Calculated properties

[r²SCAN] Ca2AgAl7 [P-4m2], Cu substituting for Ag, 1 in 4: a = 4.246 angstrom, lattice constant c = 11.40 angstrom, average nearest-neighbor distance at the 4-coordinate dopant site = 2.535 angstrom, relative change in volume per atom = -0.863 %
[r²SCAN] Ca2TaIr4Ga3 [C222], Hg substituting for Ga (4-fold site), 1 in 9: a = 5.919 angstrom, unit cell dimension b = 5.918 angstrom, lattice constant c = 10.78 angstrom, average nearest-neighbor distance at the 4-coordinate dopant site = 2.727 angstrom, relative change in volume per atom = 1.097 %
[r²SCAN] V2NiSi2 [C2/m]: a = 9.252 angstrom, unit cell dimension b = 3.545 angstrom, lattice constant c = 8.660 angstrom
[r²SCAN] Zr4MnRh3 [P4/mmm, tetragonal]: a = 3.274 angstrom, lattice constant c = 12.86 angstrom
[r²SCAN+D3(BJ)] orthorhombic HgO, S incorporated on the O sublattice, 1 in 16: a = 6.688 angstrom, unit cell dimension b = 5.588 angstrom, lattice constant c = 3.600 angstrom, average nearest-neighbor distance at the 2-coordinate dopant site = 2.308 angstrom, relative change in volume per atom = 3.501 %
[r²SCAN+rVV10] SnPtSe4 [P-3m1, trigonal]: a = 3.773 angstrom, lattice constant c = 11.63 angstrom
[HSE06] AuGaS2 [Cc, monoclinic]: a = 8.623 angstrom, unit cell dimension b = 8.730 angstrom, lattice constant c = 6.362 angstrom, mass per unit volume = 6.065 g/cm³, average nearest-neighbor distance ⟨d_NN⟩ = 2.299 angstrom, conventional-cell β = 130.8 °
[r²SCAN] Ti2CSi [P63/mmc, hexagonal], Ga incorporated on the Si sublattice, 12.5% Ga: a = 3.051 angstrom, lattice constant c = 12.86 angstrom, average nearest-neighbor distance at the 6-coordinate dopant site = 2.730 angstrom, relative change in volume per atom = 0.727 %
[r²SCAN] Sr2IrAuC [P4/mmm], K substituting for Sr, 1 in 12: a = 5.512 angstrom, lattice constant c = 3.830 angstrom, average nearest-neighbor distance at the 2-coordinate dopant site = 2.853 angstrom, relative change in volume per atom = 0.738 %
[r²SCAN] YNb2Ru3 [P4/mmm]: a = 3.163 angstrom, lattice constant c = 10.36 angstrom
[r²SCAN] Ca2VN3 [Cmc21, orthorhombic]: a = 11.00 angstrom, unit cell dimension b = 6.392 angstrom, lattice constant c = 5.132 angstrom
[r²SCAN] Sc3RuCoGa4 [P3, trigonal]: a = 7.227 angstrom, lattice constant c = 3.243 angstrom